DFT results

We ran DFT-r2SCAN on the (100) surface of CaNi2Ga2 (P4/nmm) (6.2 Å film) and found that its vacuum work function is 3.88 eV.
When a carbon-on-phosphorus substitution (C_P) in barium vanadium phosphide BaV2P2 (I4/mmm) (site fraction 1/10) is calculated with HSE03, the average DOS within approximately ±0.4 eV of the Fermi level is 0.509 states/eV per atom.
When the chromium manganese indium nitride CrMn2InN (Cmmm) is calculated with PBEsol+DMFT, the largest persistent d-electron local moment in the paramagnet is 1.994 μ_B and the max. d-shell μ_inst is 2.685 μ_B.
We ran DFT-PBEsol on a cadmium-on-copper substitution (Cd_Cu) in intermetallic Pt7Cu (Fm-3m) (site fraction 1/4) and found that its substitutional energy is -0.50 eV.
When the (100) surface plane of strontium rhodium cobalt arsenide SrRhCoAs2 (I-4m2) (slab thickness = 5.9 Å) is calculated with DFT-PBEsol, the surface energy σ is 1.20 J/m².
When In substituting for Zn (site 1 of 3) in Mg2Zn5O7 (C2/m) (1 in 15) is calculated with mBEEF (remark: doubtful: it includes the strain energy of another functional's geometry), the substitutional energy is 1.74 eV.
When the (100) surface of Ti2Ni2Sn (P42/mnm) (6.7 Å film) is calculated with DFT-r2SCAN, the surface energy σ is 2.03 J/m².
When the (101) surface of Ag2CdI4 (I-42m) (17.0 Å film) is calculated with DFT-r2SCAN, the ionization potential (IP) is 6.32 eV.
When a neutral Ti vacancy in Ti2Pt9Ge (P4/mmm) (24-atom cell, from the pure elements) is calculated with rev-vdW-DF2 (remark: doubtful: it includes the strain energy of another functional's geometry), the ΔEf is 3.59 eV.
We ran HISS on a 2D slab of Cl2 Pt1 S2 (C2/m) (2 monolayers) and found that its ionization potential (IP) is 7.84 eV.
When the intermetallic Mg4CuIn(100) surface (C2/c) (slab thickness = 7.6 Å) is calculated with DFT-PBEsol, the surface energy σ is 0.92 J/m².
We ran DFT-r2SCAN on Ba substituting for Sr in SrSnO3 (Imma) (25% Ba) and found that its 50th-percentile optical transition energy is 9.425 eV.
We ran DFT-PBEsol on intermetallic LaIrAuAl5 (Imm2) and found that its average DOS within approximately ±0.4 eV of the Fermi level is 0.334 states/eV per atom.
When a sheet of Hf3Ti2Se10 (C2/m) (1 layer) is calculated with r2SCAN+D3(BJ), the ΔHf is -1.35 eV per atom.
We ran PBEsol+DMFT on the intermetallic RhPd4Ni4(110) surface (I4/mmm) (slab thickness = 5.6 Å) and found that its largest persistent d-electron local moment in the paramagnet is 0.626 μ_B, its max. d-shell μ_inst is 1.255 μ_B and its mass enhancement m*/m is 2.365.
We ran DFT-r2SCAN on the Cl1 Co1 H1 O1(11-20) surface (P63mc) (slab thickness = 8.2 Å) and found that its EA is 4.59 eV.
When C2 Hf8 N3 (C2/m) is calculated with optPBE-vdW, the average DOS within approximately ±0.4 eV of the Fermi level is 0.445 states/eV per atom.
We ran OFR2 on Co substituting for Al in AgAlO2 (P63/mmc) (1 in 8) (remark: doubtful: it includes the strain energy of another functional's geometry) and found that its substitutional energy is 4.30 eV.
When the intermetallic V5MnRu4(101) surface (P4/mmm) (slab thickness = 11.5 Å) is calculated with HSE12s (remark: doubtful: it includes the strain energy of another functional's geometry), the surface energy σ is 2.98 J/m².
When the barium chromate(110) surface (I41/amd) (slab thickness = 5.6 Å) is calculated with HSE12, the EA is 3.34 eV.
We ran DFT-HSE06 on Ag1 Au1 Ba2 Te6 Y2 (Amm2) and found that its photon energy at which the absorption coefficient reaches 10 μm⁻¹ is 2.833 eV, its reflectivity at 589 nm is 27.93 %, its refractive index at 589 nm is 3.240, its k at 589 nm is 0.084, its refractive index at 193 nm is 1.706 and its k at 193 nm is 1.921.
When a silver-on-indium substitution (Ag_In) in intermetallic Ta3In (Pm-3n) (site fraction 1/8) is calculated with SG4, the average DOS within approximately ±0.4 eV of the Fermi level is 1.207 states/eV per atom.
When Rb2MgCrH6 (P-3m1) is calculated with DFT-PBEsol, the net magnetic moment μ is 0.20 μB/atom.
We ran DFT (LDA) on the (100) surface plane of uranium iron silicide UFe2Si2 (I4/mmm) (slab thickness = 3.9 Å) and found that its average DOS within approximately ±0.2 eV of the Fermi level is 0.718 states/eV per atom and its maximum local spin moment is 0.000 μ_B.